Q: What does r2SCAN meta-GGA give for the (010) surface of GaAlN2 (Pna21) (9.4 Å film)?
A: The mean NN distance is 1.856 angstrom, the height difference between the highest and lowest nuclei in the film is 7.923 angstrom and the minimum interatomic distance is 1.781 angstrom.

Task: estimate the r2SCAN meta-GGA result for the (11-20) surface of Sc3O (P6322) (8.4 Å film).
Answer: mean NN distance 2.153 angstrom, height difference between the highest and lowest nuclei in the film 7.206 angstrom and minimum interatomic distance 2.040 angstrom

Task: estimate the DFT (PBEsol) result for a (010) film of Ba2PtAuAl4 (about 8 Å thick (on the ordered crystal's own axes), with Sn for the outermost Al).
Answer: mean NN distance 2.754 angstrom, out-of-plane distance between the outermost atoms 6.911 angstrom and shortest interatomic distance between a substituted site and the remainder of the film 2.706 angstrom

Task: estimate the r2SCAN meta-GGA result for WGeAs(0 1 0) (C2/m) (thickness t = 4.9 Å).
Answer: mean NN distance 2.516 angstrom, height difference between the highest and lowest nuclei in the film 3.694 angstrom and minimum interatomic distance 2.377 angstrom

Q: What does HSE06 hybrid DFT give for MnO2(0 0 1) (Fd-3m) (thickness t = 4.0 Å) (remark: not the ground state)?
A: The mean NN distance is 1.784 angstrom, the height difference between the highest and lowest nuclei in the film is 2.192 angstrom and the minimum interatomic distance is 1.777 angstrom.

Q: What does r2SCAN meta-GGA give for PbVO3Cl(0 0 1) (Pnma) (thickness t = 7.1 Å)?
A: The mean NN distance is 2.030 angstrom, the height difference between the highest and lowest nuclei in the film is 6.901 angstrom and the minimum interatomic distance is 1.590 angstrom.

Q: What does DFT (PBEsol) give for a (001) film of ZrTaSi (about 7 Å thick (on the ordered crystal's own axes), with Ti for the outermost Zr)?
A: The mean NN distance is 2.703 angstrom, the out-of-plane distance between the outermost atoms is 4.417 angstrom and the shortest interatomic distance between a substituted site and the remainder of the film is 2.706 angstrom.

Q: What does r²SCAN+D3(BJ) give for a 2D slab of Li2RuBr6 (P-31m) (2 layers thick)?
A: The mean NN distance is 2.533 angstrom, the out-of-plane distance between the outermost atoms is 9.045 angstrom and the average interlayer distance d is 6.146 angstrom.

Task: estimate the DFT (PBEsol) result for a (11-20) slab of Ca2N (~7 Å thick, outermost Ca replaced by Mg).
Answer: mean NN distance 2.083 angstrom, out-of-plane distance between the outermost atoms 4.705 angstrom and shortest interatomic distance between a substituted site and the remainder of the film 1.996 angstrom

Task: estimate the r2SCAN meta-GGA result for Ba2IrO3(0 1 0) (Immm) (thickness t = 8.0 Å).
Answer: mean NN distance 2.176 angstrom, height difference between the highest and lowest nuclei in the film 6.149 angstrom and minimum interatomic distance 1.943 angstrom

Q: What does r2SCAN meta-GGA give for Ta3MnRu2(1 1 0) (P4/mmm) (thickness t = 8.6 Å)?
A: The mean NN distance is 2.589 angstrom, the height difference between the highest and lowest nuclei in the film is 6.815 angstrom and the minimum interatomic distance is 2.458 angstrom.

Task: estimate the r2SCAN meta-GGA result for Au3Ag2(1 1 0) (P4/m) (thickness t = 13.5 Å).
Answer: mean NN distance 2.832 angstrom, height difference between the highest and lowest nuclei in the film 12.59 angstrom and minimum interatomic distance 2.771 angstrom

Task: estimate the r2SCAN meta-GGA result for TaIr4Al5(1 0 1) (P4/mmm) (thickness t = 8.7 Å).
Answer: mean NN distance 2.515 angstrom, height difference between the highest and lowest nuclei in the film 7.905 angstrom and minimum interatomic distance 2.447 angstrom

Q: What does r2SCAN meta-GGA give for CoNi2Si6(1 0 0) (C2/m) (thickness t = 7.6 Å)?
A: The mean NN distance is 2.300 angstrom, the height difference between the highest and lowest nuclei in the film is 5.782 angstrom and the minimum interatomic distance is 2.254 angstrom.

Q: What does r2SCAN meta-GGA give for antifluorite Mg2Ge(1 1 1) (thickness t = 3.7 Å)?
A: The mean NN distance is 2.705 angstrom, the height difference between the highest and lowest nuclei in the film is 1.535 angstrom and the minimum interatomic distance is 2.705 angstrom.

Q: What does r2SCAN meta-GGA give for Ti4Mo3(10-11) (R-3m) (thickness t = 11.3 Å)?
A: The mean NN distance is 2.632 angstrom, the height difference between the highest and lowest nuclei in the film is 10.59 angstrom and the minimum interatomic distance is 2.505 angstrom.